PbZrO4 (Cmmm) by DFT-PBEsol -> transverse speed of sound in a polycrystal 3.070 km/s, elastic Debye temperature 430.6 K
Pd2ScLa (P4/mmm) by DFT-r2SCAN -> formation energy -0.8 eV per atom
Pd2Ti (I4/mmm), [100] axis strained uniaxially by +1% by DFT-PBEsol -> density of states within about 0.2 eV of the Fermi level 0.665 states/eV per atom, mean Fermi velocity 3.288 10⁵ m/s, uniaxial stress, positive in tension -2.621 GPa
ScRhH6 (R-3m) by PET-OMat-S (machine-learned potential) -> elastic constant C44 9.68 GPa, Poisson's ratio (Hill average) 0.311, longitudinal speed of sound in a polycrystal 5.381 km/s, transverse speed of sound in a polycrystal 2.816 km/s, elastic Debye temperature 481.9 K
CsCl-type PdLi (Pm-3m), (111) plane strained biaxially by +3% by MS-B86bl -> density of states within about 0.2 eV of the Fermi level 0.378 states/eV per atom, mean Fermi velocity 7.336 10⁵ m/s, energy relative to the unstrained cell 11.34 meV/atom, mean in-plane stress, positive in tension 4.902 GPa
V2TaC2 (Immm) by DFT-HSE06 -> lowest optical phonon at the zone centre (negative if imaginary) 144.1 cm⁻¹
Pd2NbTi (P4/mmm) by DFT-HSE06 -> computed band gap 0.0 eV
PbMgBr4 (P2/m) by r2SCAN+D3(BJ) -> volume 31 Å³ per atom